First-principles data

At the PBEsol+D3 level, ZnSb2S [R3m] shows a calculated Eg^dir of 0.453 eV.
According to DD-RSH-CAM, SnCl2 [C2/m] (+2.4% (100) biaxial strain, out-of-plane dimension fixed) has a calculated Eg^dir of 4.000 eV. Experiment gives unstrained SnCl2 (Pnma) a band gap of 3.9 eV.